[HSE06+D3] Hg(IO3)2 (space group P21): energy of formation = -0.24 eV per atom
[r2SCAN+rVV10] RbGeCl3 (space group R3m, no. 160): energy of formation = -1.53 eV per atom